First-principles data

## ZnNaP [P6_3/mmc]
r2SCAN+rVV10 results
crystal density: 3.38 g cm⁻³
energy relative to competing phases: -104 meV per atom
energy of cohesion: 2.66 eV per atom

## TiGe2TeF6 [P1]
HSE06 hybrid DFT results
computed smallest direct gap: 1.48 eV

## NiSrNa3Ge [P-3m1]
r2SCAN meta-GGA results
solar absorptance αs (flat surface): 25 %
plasmonic FOM (−Re ε/Im ε) at 633 nm: 1.27
R(633 nm): 66 %
visible light transmission (VLT) at 10 nm film thickness: 63 %
polarised reflectance contrast ΔR at 633 nm: 9 points
mean imaginary relative permittivity ε″ due to interband transitions in the 800–2500 nm range: 20.9

## Sn2KSe4 [Cm]
DD-RSH-CAM with spin-orbit coupling results
computed smallest vertical gap relative to the band gap Eg, both from DD-RSH-CAM: 0.20 eV